[GGA-PBEsol] Li2In3Ge3 in I-4m2, (102) surface: surface formation energy = 0.70 J/m^2
[r²SCAN+rVV10, averaged at 300 K] orthorhombic CdHgAsBr in Pmma, No. 51: avg. mh* = 0.51 m₀
[r²SCAN+rVV10] trigonal SbAsTe₂S (011̄2) surface in P3m1, No. 156: surface formation energy = 0.32 J/m^2
[a learned potential, quasi-harmonic to first order, on a structure that the potential relaxed and DFT didn't] cubic SnNi₂Mg in Fm3̄m, No. 225: mean linear thermal expansivity at 300 K calculated with a machine-learned force field (MLFF) = 16.2 ppm/K, average linear CTE (300–1000 K, MLIP) = 16.9 ppm/K, average Grüneisen parameter at 300 K from a machine-learning potential = 2.17, αV KT (300 K, ML potential) = 5.91 MPa/K, a-axis CTE at 300 K (MLIP) = 16.2 ppm/K, b-axis CTE at 300 K (ML potential) = 16.2 ppm/K
[r²SCAN] trigonal Al₂Zn₂SrGe₂ in P3̄m1, No. 164: density ρ = 4.58 g/cc, cohesive energy (E_coh) = 3.13 eV/atom, DOS at EF = 0.108 per eV per atom
[r²SCAN] rhombohedral SrBr₃ in R3̄c, No. 167: magnetic moment per atom = 0.25 Bohr magnetons per atom
[r²SCAN+rVV10] trigonal PtCdTe₂Cl₂ in P3̄m1, No. 164 (remark: or more): maximum eigenvalue of the hole effective-mass tensor = 50 m₀
[HSE] orthorhombic SnAs₂ in Pnma, No. 62, temperature: 300 (remark: k-mesh untested): largest principal value of the lattice thermal conductivity tensor at 300 K (HSE06, phonon BTE) = 16.62 W/m·K, average isotopically pure lattice thermal conductivity at 300 K (BTE, HSE06) = 7.70 W/m·K, lattice thermal conductivity κa at 300 K (Boltzmann transport, HSE06 hybrid functional) = 3.44 W/m·K, phononic thermal conductivity κph parallel to the crystallographic b axis at 300 K from the BTE at the HSE06 level = 16.62 W/m·K, κL,c (300 K, BTE, HSE06) = 2.26 W/m·K
[perturbation theory (r²SCAN)] tetragonal ZnAg₂GeTe₄ in I4̄, No. 82, temperature: 900, bands: hse06, carriers: holes, doping: 19: ion-clamped dielectric constant passed to AMSET = 11.8
[r²SCAN+rVV10] orthorhombic AlNaS₂ (101) surface in Pbca, No. 61: surface formation energy = 0.71 J/m^2
[r²SCAN] Zr6N5 in I4/mmm: logarithmic average phonon frequency ω_log in r2SCAN = 22.2 meV, London magnetic penetration depth of the defect-free crystal from r2SCAN = 66 nm, clean-limit coherence length = 10 nm, relative width of the superconducting gap distribution on the Fermi surface (r2SCAN functional) = 47 %, r2SCAN-calculated λ × mean-squared phonon energy = 1216 meV²
[PBE0] orthorhombic cesium tantalate (CsTaO₃) in Pbcm, No. 57: magnetic moment per atom = 0.00 Bohr magnetons per atom
[r²SCAN] cubic Ni₆CoFe in Fm3̄m, No. 225: E_f = -0.06 eV/atom
[the Bethe-Salpeter equation (on r²SCAN's bands)] rhombohedral Be₅HgNa₃K₉F₂₄ in R3, No. 146, gap: G0W0: lowest singlet exciton binding energy from the Bethe–Salpeter equation = 3.568 eV, total oscillator strength of the lowest bright exciton = 0.13 per nm³, oscillator strength of the first bright exciton along its strongest polarization direction = 0.2 per nm³, singlet–triplet energy gap ΔEST = 903.3 meV
[r²SCAN] BaLaBiTe in P4/mmm: E_f = -1.62 eV/atom
[HSE] tetragonal TaCuLi₂Te₄ in P4̄2m, No. 111, temperature: 300: largest principal value of the lattice thermal conductivity tensor at 300 K (HSE06, phonon BTE) = 4.77 W/m·K, average isotopically pure lattice thermal conductivity at 300 K (BTE, HSE06) = 2.95 W/m·K, 4-phonon to total scattering rate ratio τ_4ph⁻¹/τ_tot⁻¹ for heat-carrying modes at 300 K (HSE06) = 36 %, phonon mean free path at 50% cumulative lattice thermal conductivity at 300 K (BTE, HSE06) = 91.8 nm, lattice thermal conductivity κa at 300 K (Boltzmann transport, HSE06 hybrid functional) = 1.98 W/m·K, phononic thermal conductivity κph parallel to the crystallographic b axis at 300 K from the BTE at the HSE06 level = 1.98 W/m·K
[r²SCAN] orthorhombic SnPt₂O₆ in Pnnm, No. 58: density ρ = 9.96 g/cc, cohesive energy (E_coh) = 4.53 eV/atom
[r²SCAN+rVV10] ZnBe3Se4 in Pmn21: density ρ = 4.63 g/cc, energy relative to competing phases = 16 meV atom⁻¹, cohesive energy (E_coh) = 3.92 eV/atom
[r²SCAN] tetragonal MgCaSi₂As₄ in I4̄, No. 82: V/N = 24.0 Å³ per atom
[r²SCAN] orthorhombic TiGd₂O₅: density ρ = 6.60 g/cc, energy relative to competing phases = -33 meV atom⁻¹, cohesive energy (E_coh) = 7.03 eV/atom
[r²SCAN] MnFe3Ge6 in P-4c2: magnetic moment per atom = 0.07 Bohr magnetons per atom
[r²SCANh] tetragonal Zn₅HgSi₆As₁₂ in I4̄, No. 82 (remark: without LO-TO splitting): highest-frequency Γ mode without LO–TO splitting = 418 cm^-1
[r²SCAN+U] monoclinic PtNiO₃ in C2/m, No. 12: density ρ = 8.98 g/cc, energy relative to competing phases = 126 meV atom⁻¹
[r²SCAN] tetragonal Nb₂Ti₂InPbBa₂O₁₂ in P4̄m2, No. 115: V/N = 13.0 Å³ per atom
[r²SCAN+rVV10, harmonic] marcasite-type ruthenium diantimonide, element: Sb: single-axis r.m.s. atomic displacement √⟨u²⟩ of Sb at T = 298 K (r2SCAN with van der Waals correction) = 0.064 Å
[Boltzmann equation in the hybrid HSE06] rhombohedral TaSc₃S₇ in R3̄, No. 148, temperature: 300: average lattice thermal conductivity at 300 K from the Boltzmann transport equation (HSE06) = 2.08 W/m·K, HSE06 lattice thermal conductivity along the least conductive direction at 300 K = 1.73 W/m·K, κL,max/κL,min (HSE06, 300 K) = 1.3, mean fractional phonon linewidth ⟨Γ/ω⟩ at T = 300 K from HSE06 = 2.6 %, HSE06 BTE fraction of phonon thermal conductivity arising from intermode tunneling at 300 K = 12.84 %
[HSEsol] tetragonal Al₄BaC₂N₂ in P4₂/m, No. 84: calculated minimum direct band gap = 1.75 eV, density ρ = 4.39 g/cc, energy relative to competing phases = 114 meV atom⁻¹
[r²SCAN] tetragonal TiN₃ in P4/nmm, No. 129: E_f = -0.85 eV/atom
[r²SCAN] orthorhombic Ti₂Hf₂N₅ in Cmcm, No. 63: V/N = 10.8 Å³ per atom
[r²SCAN, of the electrons alone, at long wavelengths] LiSrP in P63/mmc: n_max − n_min = 0.240, RI = 2.641
[r²SCAN+rVV10] rhombohedral ClO₃F (314̄2) surface in R3m, No. 160: surface formation energy = 0.08 J/m^2
[r²SCAN] orthorhombic SiB₂O₅ in Pbam, No. 55: density ρ = 3.55 g/cc, energy relative to competing phases = 146 meV atom⁻¹, cohesive energy (E_coh) = 6.48 eV/atom